Simulation summary

| Formula | Symmetry | Theory | Remark | net magnetization [μ_B/atom] |
|---|---|---|---|---|
| CsIr4Ga4 | P4/mmm, tetragonal | PBEsol | - | 0.0 |
| CuV13Mo14O77 | R3, rhombohedral | r2SCAN+rVV10 | - | 0.0 |
| Li2Zn5RuMo16O56 | P1 | r²SCAN | the magnetic order is undecided | 0.1 |
| TlZr2AsS2 | P-3m1, trigonal | r²SCAN | - | 0.0 |
| SrSnAs2 | C2/c, monoclinic | r2SCAN+rVV10 | - | 0.0 |
| PbHg3In2Te8 | P-4, tetragonal | r2SCAN+rVV10 | - | 0.0 |
| Ti2GaN | P63/mmc | r²SCAN | - | 0.0 |
| Ba3Ti2O7 | I4/mmm, tetragonal | r²SCAN | - | 0.0 |
| Zr2CuSi2AsTe | P4/nmm, tetragonal | r2SCAN+rVV10 | - | 0.0 |
| MgS | P4mm, tetragonal | r²SCAN | - | 0.0 |
| Cd2Zn2PS2Br | P21 | r2SCANh | - | 0.0 |
| Ta3Au | R-3m, rhombohedral | r²SCAN | - | 0.0 |
| Y2MgZrO6 | P21/c, monoclinic | r2SCANh | - | 0.0 |
| NaPd3 | P63/mmc | r²SCAN | the magnetic order is undecided | 0.1 |
| KZr2O2N | P63mc, hexagonal | r²SCAN | - | 0.0 |
| Ru3BiSb5 | Pmn21 | r2SCAN+rVV10 | - | 0.0 |